{"formula": "β-silicon nitride", "case": "Si_N-Ti_Si associate, charge 0, spin 1/2, on the N site with 3 Si at a mean 1.73 Å, about Cs symmetry", "xc": "PBEsol on HSE06 geometries", "net spin on all the N atoms [electrons]": 0.11, "net spin on all the Si atoms [electrons]": 0.11, "net spin on all the Ti atoms [electrons]": 0.78}
{"formula": "anatase TiO2", "sg": "I41/amd", "case": "N on O's site next to Y on Ti's site, charge -1, spin 1/2, about C2v symmetry", "xc": "PBEsol on HSE06 geometries", "remark": "this charge is never the stable one", "net spin on all the N atoms [electrons]": 0.76, "net spin on all the O atoms [electrons]": 0.26, "net spin on all the Ti atoms [electrons]": -0.03, "net spin on all the Y atoms [electrons]": 0.01}
{"formula": "zircon (ZrSiO₄)", "case": "N_O-N_O associate, charge -1, spin 1/2, about C1 symmetry", "xc": "DD-PBE0 on HSE06 geometries", "remark": "this charge is never the stable one", "net spin on all the N atoms [electrons]": 0.91, "net spin on all the O atoms [electrons]": 0.08, "net spin on all the Si atoms [electrons]": 0.01, "net spin on all the Zr atoms [electrons]": -0.01}
{"formula": "cubic yttrium oxide", "sg": "Ia3̄", "case": "N_O-Si_Y associate, charge +3, spin 1/2, on the Y site with 6 O at a mean 2.28 Å, about C1 symmetry", "xc": "PBEsol on HSE06 geometries", "net spin on all the N atoms [electrons]": 0.67, "net spin on all the O atoms [electrons]": 0.31, "net spin on all the Si atoms [electrons]": 0.00, "net spin on all the Y atoms [electrons]": 0.01}
{"formula": "zincite (zinc oxide)", "case": "N_O-Na_Zn associate, charge -1, spin 1/2, about C3v symmetry", "xc": "r2SCAN on HSE06 geometries", "net spin on all the N atoms [electrons]": 0.83, "net spin on all the Na atoms [electrons]": 0.03, "net spin on all the O atoms [electrons]": 0.09, "net spin on all the Zn atoms [electrons]": 0.05}